A Ga–Al defect pair (Ga_Si–Al_Si) in Si-I (minimum-energy configuration at every charge state) was studied in r²SCAN (remark: the pair may not be bound), where its P_min (q = -2, EF at VBM), lowest principal value of the elastic dipole tensor Pij (P > 0 for expansion) equals 4.5 eV, its elastic dipole P_mid (intermediate eigenvalue, positive for outward expansion of the crystal), charge -2, EF = VBM equals 4.8 eV and its most positive principal value of the elastic dipole tensor for charge state -2, Fermi level pinned at the VBM (positive for an expansive defect) equals 4.8 eV. Within r²SCAN, interstitial Ga in 3C-SiC in F-43m (in the lowest form on its migration path) (remark: a rival form or path lies close; not checked against measurements) is found to have a P_min (q = +3, EF at VBM), lowest principal value of the elastic dipole tensor Pij (P > 0 for expansion) of 17.2 eV, an elastic dipole P_mid (intermediate eigenvalue, positive for outward expansion of the crystal), charge +3, EF = VBM of 18.0 eV and a most positive principal value of the elastic dipole tensor for charge state +3, Fermi level pinned at the VBM (positive for an expansive defect) of 19.2 eV. An In-site vacancy (V_In) in ZnGaInO4 in P2/m (cations ordered, energetically most favourable configuration at each charge) was studied in DD-r²SCAN (remark: not checked against measurements), where its P_min (q = -3, EF at VBM), lowest principal value of the elastic dipole tensor Pij (P > 0 for expansion) equals -0.4 eV, its elastic dipole P_mid (intermediate eigenvalue, positive for outward expansion of the crystal), charge -3, EF = VBM equals 2.8 eV and its most positive principal value of the elastic dipole tensor for charge state -3, Fermi level pinned at the VBM (positive for an expansive defect) equals 4.4 eV. Within HSE, a H–C defect pair (H_i–C_O) in monoclinic HfO2 in P21/c (minimum-energy configuration at every charge state) (remark: not checked against measurements) is found to have a P_min (q = -1, EF at VBM), lowest principal value of the elastic dipole tensor Pij (P > 0 for expansion) of 4.8 eV, an elastic dipole P_mid (intermediate eigenvalue, positive for outward expansion of the crystal), charge -1, EF = VBM of 7.4 eV and a most positive principal value of the elastic dipole tensor for charge state -1, Fermi level pinned at the VBM (positive for an expansive defect) of 11.7 eV. O on N's site next to O on N's site in Si2N2O in Cmc21 (in its lowest form at each charge) was studied in r²SCAN (remark: not checked against measurements), where its P_min (q = -2, EF at VBM), lowest principal value of the elastic dipole tensor Pij (P > 0 for expansion) equals 1.8 eV, its elastic dipole P_mid (intermediate eigenvalue, positive for outward expansion of the crystal), charge -2, EF = VBM equals 10.2 eV and its most positive principal value of the elastic dipole tensor for charge state -2, Fermi level pinned at the VBM (positive for an expansive defect) equals 17.2 eV. A H–vacancy defect pair (H_i–V_O) in monoclinic ZrO2 (minimum-energy configuration at every charge state) was studied in r²SCAN (remark: not checked against measurements), where its P_min (q = -1, EF at VBM), lowest principal value of the elastic dipole tensor Pij (P > 0 for expansion) equals -4.1 eV, its elastic dipole P_mid (intermediate eigenvalue, positive for outward expansion of the crystal), charge -1, EF = VBM equals -0.5 eV and its most positive principal value of the elastic dipole tensor for charge state -1, Fermi level pinned at the VBM (positive for an expansive defect) equals 7.3 eV. As on In's site in CuAu-I ordered InGaAs2 in P-4m2 (an ordered alloy, in its lowest form at each charge) was studied in HSE (remark: not checked against measurements), where its P_min (q = +2, EF at VBM), lowest principal value of the elastic dipole tensor Pij (P > 0 for expansion) equals -5.5 eV, its elastic dipole P_mid (intermediate eigenvalue, positive for outward expansion of the crystal), charge +2, EF = VBM equals 1.2 eV and its most positive principal value of the elastic dipole tensor for charge state +2, Fermi level pinned at the VBM (positive for an expansive defect) equals 1.2 eV. Within DD-r²SCAN, a vacancy–Si defect pair (V_O–Si_Y) in C-type Y2O3 (minimum-energy configuration at every charge state) (remark: not checked against measurements) is found to have a P_min (q = +1, EF at VBM), lowest principal value of the elastic dipole tensor Pij (P > 0 for expansion) of -12.2 eV, an elastic dipole P_mid (intermediate eigenvalue, positive for outward expansion of the crystal), charge +1, EF = VBM of -8.2 eV and a most positive principal value of the elastic dipole tensor for charge state +1, Fermi level pinned at the VBM (positive for an expansive defect) of -6.6 eV. Within GGA-PBEsol, a vacancy–Ga defect pair (V_Al–Ga_Al) in w-AlN (lowest-energy state along the hop path) (remark: a rival form or path lies close; not checked against measurements) is found to have a P_min (q = -3, EF at VBM), lowest principal value of the elastic dipole tensor Pij (P > 0 for expansion) of -11.3 eV, an elastic dipole P_mid (intermediate eigenvalue, positive for outward expansion of the crystal), charge -3, EF = VBM of 23.2 eV and a most positive principal value of the elastic dipole tensor for charge state -3, Fermi level pinned at the VBM (positive for an expansive defect) of 23.2 eV. Li substituting for In (Li_In) in zinc-blende InP in F-43m (minimum-energy configuration at every charge state) was studied in r²SCAN, where its P_min (q = -1, EF at VBM), lowest principal value of the elastic dipole tensor Pij (P > 0 for expansion) equals -7.1 eV, its elastic dipole P_mid (intermediate eigenvalue, positive for outward expansion of the crystal), charge -1, EF = VBM equals -1.7 eV and its most positive principal value of the elastic dipole tensor for charge state -1, Fermi level pinned at the VBM (positive for an expansive defect) equals -1.7 eV. An interstitial Cl atom (Cl_i) in sapphire (Al2O3) (lowest-energy state along the hop path) was studied in r²SCAN (remark: a rival form or path lies close; not checked against measurements), where its P_min (q = +1, EF at VBM), lowest principal value of the elastic dipole tensor Pij (P > 0 for expansion) equals 22.8 eV, its elastic dipole P_mid (intermediate eigenvalue, positive for outward expansion of the crystal), charge +1, EF = VBM equals 37.8 eV and its most positive principal value of the elastic dipole tensor for charge state +1, Fermi level pinned at the VBM (positive for an expansive defect) equals 43.1 eV. A vacancy–Li defect pair (V_O–Li_Mg) in periclase (MgO) (minimum-energy configuration at every charge state) was studied in r²SCAN (remark: not checked against measurements), where its P_min (q = +1, EF at VBM), lowest principal value of the elastic dipole tensor Pij (P > 0 for expansion) equals 1.4 eV, its elastic dipole P_mid (intermediate eigenvalue, positive for outward expansion of the crystal), charge +1, EF = VBM equals 3.7 eV and its most positive principal value of the elastic dipole tensor for charge state +1, Fermi level pinned at the VBM (positive for an expansive defect) equals 3.7 eV. Within HSE, a H–O defect pair (H_i–O_F) in fluorite CaF2 (minimum-energy configuration at every charge state) (remark: the pair may not be bound; not checked against measurements) is found to have a P_min (q = +2, EF at VBM), lowest principal value of the elastic dipole tensor Pij (P > 0 for expansion) of 7.7 eV, an elastic dipole P_mid (intermediate eigenvalue, positive for outward expansion of the crystal), charge +2, EF = VBM of 8.6 eV and a most positive principal value of the elastic dipole tensor for charge state +2, Fermi level pinned at the VBM (positive for an expansive defect) of 11.3 eV. A H–N defect pair (H_i–N_Ge) in alpha-Ge (minimum-energy configuration at every charge state) was studied in DD-r²SCAN, where its algebraically smallest eigenvalue of Pij, the elastic dipole tensor, in the 0 charge state (positive if the crystal expands) equals -11.0 eV, its P2 (q = 0), elastic dipole tensor eigenvalue with P1 ≤ P2 ≤ P3 (positive for expansion) equals -11.0 eV and its elastic dipole tensor, max. principal value (q = 0, > 0 for expansion) equals 7.6 eV. Within GGA-PBEsol, interstitial In in HfZrO4 in Pc (an ordered alloy, in the lowest form on its migration path) (remark: depends on the cell's size; a rival form or path lies close; not checked against measurements) is found to have a P_min (q = +3, EF at VBM), lowest principal value of the elastic dipole tensor Pij (P > 0 for expansion) of 22.5 eV, an elastic dipole P_mid (intermediate eigenvalue, positive for outward expansion of the crystal), charge +3, EF = VBM of 26.7 eV and a most positive principal value of the elastic dipole tensor for charge state +3, Fermi level pinned at the VBM (positive for an expansive defect) of 41.7 eV. An interstitial N atom (N_i) in cubic TiC (lowest-energy state along the hop path) was studied in GGA-PBEsol (remark: a rival form or path lies close; not checked against measurements), where its minimum principal component of the elastic dipole tensor (positive = expansive) equals 4.1 eV, its P2, elastic dipole tensor eigenvalue with P1 ≤ P2 ≤ P3 (positive for expansion) equals 4.1 eV and its largest principal value of the elastic dipole tensor (positive for lattice expansion) equals 23.9 eV. A F–F defect pair (F_i–F_O) in bixbyite In2O3 in Ia-3 (minimum-energy configuration at every charge state) was studied in DD-r²SCAN (remark: not checked against measurements), where its algebraically smallest eigenvalue of Pij, the elastic dipole tensor, in the 0 charge state (positive if the crystal expands) equals 3.9 eV, its P2 (q = 0), elastic dipole tensor eigenvalue with P1 ≤ P2 ≤ P3 (positive for expansion) equals 9.3 eV and its elastic dipole tensor, max. principal value (q = 0, > 0 for expansion) equals 10.8 eV. Within DD-r²SCAN, a vacancy–P defect pair (V_Si–P_Ge) in zinc-blende SiGe in F-43m (ordered alloy, ground-state structure in each charge state) (remark: not checked against measurements) is found to have an algebraically smallest eigenvalue of Pij, the elastic dipole tensor, in the 0 charge state (positive if the crystal expands) of -20.9 eV, a P2 (q = 0), elastic dipole tensor eigenvalue with P1 ≤ P2 ≤ P3 (positive for expansion) of -7.9 eV and an elastic dipole tensor, max. principal value (q = 0, > 0 for expansion) of 1.7 eV. Within r²SCAN, Zr on Ta's site in θ-TaN in P-6m2 (remark: a doubtful electronic state; not checked against measurements) is found to have a minimum principal component of the elastic dipole tensor (positive = expansive) of 6.1 eV, a P2, elastic dipole tensor eigenvalue with P1 ≤ P2 ≤ P3 (positive for expansion) of 7.6 eV and a largest principal value of the elastic dipole tensor (positive for lattice expansion) of 7.6 eV. A H–N defect pair (H_i–N_O) in rutile GeO2 (minimum-energy configuration at every charge state) was studied in r²SCAN (remark: not checked against measurements), where its algebraically smallest eigenvalue of Pij, the elastic dipole tensor, in the 0 charge state (positive if the crystal expands) equals 2.7 eV, its P2 (q = 0), elastic dipole tensor eigenvalue with P1 ≤ P2 ≤ P3 (positive for expansion) equals 5.2 eV and its elastic dipole tensor, max. principal value (q = 0, > 0 for expansion) equals 7.8 eV. Interstitial H in zinc-blende ZnS in F-43m (in its lowest form at each charge) was studied in HSE (remark: not checked against measurements), where its P_min (q = -1, EF at VBM), lowest principal value of the elastic dipole tensor Pij (P > 0 for expansion) equals 0.5 eV, its elastic dipole P_mid (intermediate eigenvalue, positive for outward expansion of the crystal), charge -1, EF = VBM equals 2.0 eV and its most positive principal value of the elastic dipole tensor for charge state -1, Fermi level pinned at the VBM (positive for an expansive defect) equals 2.9 eV. A H–vacancy defect pair (H_i–V_As) in zinc-blende AlAs in F-43m (minimum-energy configuration at every charge state) was studied in HSE (remark: not checked against measurements), where its P_min (q = +2, EF at VBM), lowest principal value of the elastic dipole tensor Pij (P > 0 for expansion) equals 2.9 eV, its elastic dipole P_mid (intermediate eigenvalue, positive for outward expansion of the crystal), charge +2, EF = VBM equals 4.4 eV and its most positive principal value of the elastic dipole tensor for charge state +2, Fermi level pinned at the VBM (positive for an expansive defect) equals 4.4 eV. An interstitial N atom (N_i) in quartz (SiO2) in P3221 (minimum-energy configuration at every charge state) was studied in r²SCAN (remark: the supercell may bias an open shell's anisotropy; not checked against measurements), where its algebraically smallest eigenvalue of Pij, the elastic dipole tensor, in the 0 charge state (positive if the crystal expands) equals 0.4 eV, its P2 (q = 0), elastic dipole tensor eigenvalue with P1 ≤ P2 ≤ P3 (positive for expansion) equals 3.5 eV and its elastic dipole tensor, max. principal value (q = 0, > 0 for expansion) equals 4.6 eV. Within RPBE, a vacancy–Ag defect pair (V_Ti–Ag_Ti) in rock-salt TiN (lowest-energy state along the hop path) (remark: a rival form or path lies close; not checked against measurements) is found to have a minimum principal component of the elastic dipole tensor (positive = expansive) of 4.9 eV, a P2, elastic dipole tensor eigenvalue with P1 ≤ P2 ≤ P3 (positive for expansion) of 6.3 eV and a largest principal value of the elastic dipole tensor (positive for lattice expansion) of 10.3 eV. F on O's site next to a vacancy of O in hexagonal La2O3 in P-3m1 (in the lowest form on its migration path) was studied in r²SCAN (remark: the pair may not be bound; a rival form or path lies close; not checked against measurements), where its P_min (q = +3, EF at VBM), lowest principal value of the elastic dipole tensor Pij (P > 0 for expansion) equals 3.1 eV, its elastic dipole P_mid (intermediate eigenvalue, positive for outward expansion of the crystal), charge +3, EF = VBM equals 3.1 eV and its most positive principal value of the elastic dipole tensor for charge state +3, Fermi level pinned at the VBM (positive for an expansive defect) equals 7.5 eV. Within DD-r²SCAN, a C–C defect pair (C_O–C_O) in β-Ga2O3 in C2/m (minimum-energy configuration at every charge state) (remark: the supercell may bias an open shell's anisotropy; not checked against measurements) is found to have a P_min (q = -1, EF at VBM), lowest principal value of the elastic dipole tensor Pij (P > 0 for expansion) of 0.1 eV, an elastic dipole P_mid (intermediate eigenvalue, positive for outward expansion of the crystal), charge -1, EF = VBM of 13.5 eV and a most positive principal value of the elastic dipole tensor for charge state -1, Fermi level pinned at the VBM (positive for an expansive defect) of 14.4 eV. Within r²SCAN, an O–F defect pair (O_N–F_N) in wurtzite GaN in P63mc (minimum-energy configuration at every charge state) (remark: the pair may not be bound; not checked against measurements) is found to have a P_min (q = +3, EF at VBM), lowest principal value of the elastic dipole tensor Pij (P > 0 for expansion) of 4.6 eV, an elastic dipole P_mid (intermediate eigenvalue, positive for outward expansion of the crystal), charge +3, EF = VBM of 14.5 eV and a most positive principal value of the elastic dipole tensor for charge state +3, Fermi level pinned at the VBM (positive for an expansive defect) of 15.0 eV. Within r²SCAN, W on Ru's site next to a vacancy of Ru in hcp Ru in P63/mmc (in the lowest form on its migration path) (remark: a rival form or path lies close; the same calculation in PBEsol missed its lab check) is found to have a minimum principal component of the elastic dipole tensor (positive = expansive) of -5.6 eV, a P2, elastic dipole tensor eigenvalue with P1 ≤ P2 ≤ P3 (positive for expansion) of -4.0 eV and a largest principal value of the elastic dipole tensor (positive for lattice expansion) of -2.5 eV. Zn substituting for Sn (Zn_Sn) in rutile SnO2 in P42/mnm (minimum-energy configuration at every charge state) was studied in HSE (remark: not checked against measurements), where its P_min (q = -2, EF at VBM), lowest principal value of the elastic dipole tensor Pij (P > 0 for expansion) equals 1.7 eV, its elastic dipole P_mid (intermediate eigenvalue, positive for outward expansion of the crystal), charge -2, EF = VBM equals 2.6 eV and its most positive principal value of the elastic dipole tensor for charge state -2, Fermi level pinned at the VBM (positive for an expansive defect) equals 6.3 eV. Within DD-r²SCAN, Sb substituting for N (Sb_N) in β-Si3N4 in P63/m (minimum-energy configuration at every charge state) (remark: not checked against measurements) is found to have a P_min (q = -2, EF at VBM), lowest principal value of the elastic dipole tensor Pij (P > 0 for expansion) of 8.0 eV, an elastic dipole P_mid (intermediate eigenvalue, positive for outward expansion of the crystal), charge -2, EF = VBM of 28.7 eV and a most positive principal value of the elastic dipole tensor for charge state -2, Fermi level pinned at the VBM (positive for an expansive defect) of 38.8 eV. Sn on Zn's site in wurtzite ZnO in P63mc (in its lowest form at each charge) was studied in DD-r²SCAN (remark: unreliable, as a carrier is only weakly bound; not checked against measurements), where its P_min (q = +1, EF at VBM), lowest principal value of the elastic dipole tensor Pij (P > 0 for expansion) equals 11.0 eV, its elastic dipole P_mid (intermediate eigenvalue, positive for outward expansion of the crystal), charge +1, EF = VBM equals 12.9 eV and its most positive principal value of the elastic dipole tensor for charge state +1, Fermi level pinned at the VBM (positive for an expansive defect) equals 12.9 eV. Interstitial O in C in Fd-3m (in its lowest form at each charge) was studied in r²SCAN, where its algebraically smallest eigenvalue of Pij, the elastic dipole tensor, in the 0 charge state (positive if the crystal expands) equals 7.2 eV, its P2 (q = 0), elastic dipole tensor eigenvalue with P1 ≤ P2 ≤ P3 (positive for expansion) equals 10.4 eV and its elastic dipole tensor, max. principal value (q = 0, > 0 for expansion) equals 67.1 eV.